1. tetragonal Al4PtIrNi8Ti2 (space group P4/mmm), partner: Cu(001): DFT-r2SCAN work of adhesion to Cu(001) by r2SCAN 4.20 J/m², wetting ratio with Cu(001) by r2SCAN 1.20
2. orthorhombic Ir2CoNb2 (space group Cmmm), partner: Cu(001): DFT-r2SCAN work of adhesion to Cu(001) by r2SCAN 3.40 J/m²